{"formula": "KH4WNS4", "sg": "I-4", "xc": "LDA", "lowest optical phonon at the zone centre (negative if imaginary) [cm⁻¹]": 40.42}
{"formula": "chromium dinitride (CrN2)", "sg": "P6_3/mmc", "xc": "SOGGA11", "lowest optical phonon at the zone centre (negative if imaginary) [cm⁻¹]": 210.1}
{"formula": "Mg2GeSe4", "sg": "Fd-3m", "xc": "PET-MAD-S 1.6 (machine-learned potential)", "lowest optical phonon at the zone centre (negative if imaginary) [cm⁻¹]": 66.84}
{"formula": "VCrB2", "sg": "Amm2", "case": "at 2.5 GPa", "xc": "HSE", "lowest optical phonon at the zone centre (negative if imaginary) [cm⁻¹]": 280.9}
{"formula": "cadmium monoxide (CdO)", "sg": "Fm-3m", "case": "+2.4% biaxial strain in the (001) plane, other dimensions held", "xc": "PET-OMat-S (machine-learned potential)", "lowest optical phonon at the zone centre (negative if imaginary) [cm⁻¹]": 170.1}
{"formula": "SnPb4S3Se2", "sg": "Imm2", "xc": "SevenNet-l3i5 (machine-learned potential)", "lowest optical phonon at the zone centre (negative if imaginary) [cm⁻¹]": -113.1}
{"formula": "TlCl2Br", "sg": "Cm", "xc": "rVV10", "lowest optical phonon at the zone centre (negative if imaginary) [cm⁻¹]": 33.66}
{"formula": "D022 tantalum trialuminide", "sg": "I4/mmm", "xc": "vdW-DF3-opt2", "lowest optical phonon at the zone centre (negative if imaginary) [cm⁻¹]": 158.8}
{"formula": "3R-copper indium oxide", "case": "+3.6% shear strain between [11-20] and [1-100]", "xc": "LDA", "lowest optical phonon at the zone centre (negative if imaginary) [cm⁻¹]": 123.8}
{"formula": "Au3Cu", "sg": "I4/mmm", "case": "-1.2% biaxial strain in the (100) plane", "xc": "EAM (force field)", "lowest optical phonon at the zone centre (negative if imaginary) [cm⁻¹]": 90.43}
{"formula": "intermetallic CaAuLi", "sg": "Imm2", "xc": "HSE", "lowest optical phonon at the zone centre (negative if imaginary) [cm⁻¹]": 51.77}
{"formula": "LaInS2 (lanthanum indium sulfide)", "sg": "R-3m", "xc": "optB88-vdW", "lowest optical phonon at the zone centre (negative if imaginary) [cm⁻¹]": 50.59}
{"formula": "nickel monotelluride (NiTe)", "sg": "R-3m", "xc": "r2SCAN+rVV10", "lowest optical phonon at the zone centre (negative if imaginary) [cm⁻¹]": 81.20}
{"formula": "Ge2C3", "sg": "Imma", "xc": "r²SCAN", "lowest optical phonon at the zone centre (negative if imaginary) [cm⁻¹]": -56.73}
{"formula": "Cd5STe4", "sg": "I-4m2", "xc": "PET-OMAD-S (machine-learned potential)", "lowest optical phonon at the zone centre (negative if imaginary) [cm⁻¹]": 30.73}
{"formula": "In4NAs3", "sg": "R3m", "case": "-2.4% biaxial strain in the (0001) plane", "xc": "GGA-PBEsol", "lowest optical phonon at the zone centre (negative if imaginary) [cm⁻¹]": 30.93}
{"formula": "Be7MgS5Se3", "sg": "P3m1", "xc": "PET-OMat-S+D3(BJ) (machine-learned potential)", "lowest optical phonon at the zone centre (negative if imaginary) [cm⁻¹]": 39.74}
{"formula": "MnAlF5 (manganese aluminum fluoride)", "sg": "Immm", "case": "+2.4% biaxial strain in the (100) plane", "xc": "HSE", "lowest optical phonon at the zone centre (negative if imaginary) [cm⁻¹]": 91.90}
{"formula": "strontium dioxide (SrO2)", "sg": "Cmcm", "case": "+2.25% uniaxial strain along [001], other dimensions held", "xc": "r²SCAN", "lowest optical phonon at the zone centre (negative if imaginary) [cm⁻¹]": 92.30, "mean electronic relative permittivity": 2.656, "long-wavelength refractive index (mean over directions)": 1.630}
{"formula": "Na2AgAuS2 (sodium silver gold sulfide)", "sg": "P-6m2", "xc": "r²SCAN", "lowest optical phonon at the zone centre (negative if imaginary) [cm⁻¹]": 36.51}
{"formula": "chalcopyrite copper aluminium ditelluride", "case": "at 1 GPa", "xc": "GGA-PBEsol", "lowest optical phonon at the zone centre (negative if imaginary) [cm⁻¹]": 55.13, "mean lattice thermal conductivity at 300 K [W/(m K)]": 12.99, "lattice thermal conductivity across the c axis at 300 K [W/(m K)]": 13.13, "lattice thermal conductivity along the c axis at 300 K [W/(m K)]": 12.71, "mean lattice thermal conductivity at 300 K with a single isotope of each element [W/(m K)]": 13.32, "experiment": "CuAlTe2 (chalcopyrite, I-42d) at ambient pressure: thermal conductivity = 0.0325 W/(cm K), thermal conductivity = 0.032 W/(cm K), or 3.2 W/(m K)"}
{"formula": "SnHgSe2 (tin mercury selenide)", "sg": "R3m", "xc": "GGA-PBEsol", "lowest optical phonon at the zone centre (negative if imaginary) [cm⁻¹]": 50.00}
{"formula": "PtSrTeO6", "sg": "P312", "xc": "r²SCAN", "lowest optical phonon at the zone centre (negative if imaginary) [cm⁻¹]": 126.0, "mean electronic relative permittivity": 4.059, "long-wavelength refractive index (mean over directions)": 2.015, "birefringence (extraordinary less ordinary index)": -0.393}
{"formula": "KNaZn2P2 (potassium sodium zinc phosphide)", "sg": "P4mm", "xc": "GGA-PBEsol", "lowest optical phonon at the zone centre (negative if imaginary) [cm⁻¹]": 99.66}